Computed values

Crystal & Symmetry & Theory & Result \\
\hline
rhombohedral InSc$_3$O$_6$ & No. 146 & DFT-r2SCAN & Voigt–Reuss–Hill shear modulus 82.09 GPa; polycrystalline Young's modulus (Hill) 214.7 GPa; elastic stiffness coefficient c$_{11}$ 320.2 GPa; elastic stiffness coefficient c$_{12}$ 158.8 GPa; elastic stiffness coefficient c$_{13}$ 120.4 GPa; elastic stiffness coefficient c$_{33}$ 257.1 GPa \\
monoclinic Ni$_2$Cu$_3$ & No. 12 & MEAM (force field) & Voigt–Reuss–Hill shear modulus 66.57 GPa; polycrystalline Young's modulus (Hill) 175.4 GPa; ν (Hill average) 0.318; longitudinal wave velocity of the polycrystalline aggregate 5.279 km s⁻¹; polycrystalline shear wave velocity 2.728 km s⁻¹; θ$_D$ from the mean sound velocity 403.6 K \\
orthorhombic Cd$_3$WN$_4$ & No. 31 & PET-OMat-S (machine-learned potential) & Voigt–Reuss–Hill shear modulus 36.80 GPa; polycrystalline Young's modulus (Hill) 99.33 GPa; Γ-point frequency of the computational cell's topmost phonon branch 859.2 cm^-1; ν (Hill average) 0.350; longitudinal wave velocity of the polycrystalline aggregate 4.591 km s⁻¹; polycrystalline shear wave velocity 2.207 km s⁻¹ \\
monoclinic Sc$_6$AlIn$_3$N$_{10}$ & No. 6 & PET-MAD-S 1.6 (machine-learned potential) & Voigt–Reuss–Hill shear modulus 131.1 GPa; polycrystalline Young's modulus (Hill) 322.7 GPa; Γ-point frequency of the computational cell's topmost phonon branch 722.4 cm^-1; ΔH$_{mix}$ relative to Sc$_3$In$_2$N$_5$ (R$\bar{3}$m) and Sc$_3$Al$_2$N$_5$ (R$\bar{3}$m) 22.22 meV per atom; ν (Hill average) 0.231; longitudinal wave velocity of the polycrystalline aggregate 8.107 km s⁻¹ \\
CoNi2RuSi8 & P4/mmm & GFN1-xTB (tight binding) & Voigt–Reuss–Hill shear modulus 16.25 GPa; polycrystalline Young's modulus (Hill) 46.63 GPa; Γ-point frequency of the computational cell's topmost phonon branch 370.9 cm^-1; ΔH$_{mix}$ relative to Ni$_3$RuSi$_8$ (Pm$\bar{3}$m) and Co$_3$RuSi$_8$ (Pm$\bar{3}$m) -12.69 meV per atom; ν (Hill average) 0.435 \\
rhombohedral LaYGeI$_2$ & No. 160 & PBE+D3(BJ) & Voigt–Reuss–Hill shear modulus 15.82 GPa; polycrystalline Young's modulus (Hill) 39.49 GPa; elastic stiffness coefficient c$_{11}$ 64.59 GPa; elastic stiffness coefficient c$_{12}$ 17.78 GPa; elastic stiffness coefficient c$_{13}$ 12.28 GPa \\
Ta6CN2 & P312 & MACE-MPA-0 (machine-learned potential) & Voigt–Reuss–Hill shear modulus 109.7 GPa; polycrystalline Young's modulus (Hill) 292.8 GPa; Γ-point frequency of the computational cell's topmost phonon branch 633.0 cm^-1; ΔH$_{mix}$ relative to Ta$_2$N (P$\bar{3}$1m) and Ta$_2$C (P$\bar{3}$1m) 13.96 meV per atom \\
YScInN3 & I4mm & SevenNet-0 (machine-learned potential) & Voigt–Reuss–Hill shear modulus 87.92 GPa; polycrystalline Young's modulus (Hill) 223.6 GPa; elastic stiffness coefficient c$_{11}$ 285.0 GPa; elastic stiffness coefficient c$_{12}$ 91.76 GPa; elastic stiffness coefficient c$_{13}$ 111.4 GPa; elastic stiffness coefficient c$_{33}$ 270.7 GPa \\